## cubic Cu (space group Fm3̄m, No. 225), H adatom on the (111) surface, unreconstructed, with the A step (close-packed, with a square microfacet), on the vicinal (557) surface with terraces 12.4 Å wide, one H per 7.6 Å of step, with H in the terrace's middle, in an hcp hollow, bonded to 3 Cu of the terrace
GGA-PBEsol results
remark: converged only to about 0.04 eV
change in the work function from the clean surface's: 0.04 eV